Crystal & Case & Theory & Remark & IR band intensity per simulation cell (sum over both field directions parallel to the surface) [km/mol] \\
\hline
otherwise hydrogen-saturated 2×1 silicon (001) surface & band of the scissor of BH2 bonded to Ge and Si (one mode per cell) at the reacting site after the step BH3(g) → BH2* + H* (at the two atoms of one dimer (bare Si and bare Ge)), 2.4 nm² cell & PBEsol & not checked against measurements; the product may have lower forms; rough, from few k-points & 34 \\
α-cristobalite SiO2(101) with 4.9 Si-CH3 per nm² & band of the rock of CH3 bonded to Si (mixed with the motion of the slab's own bonds; 16 modes per cell), 1.6 nm² cell & PBEsol & not checked against measurements; less sure, as it couples to atoms that were held; rough, from few k-points & 3400 \\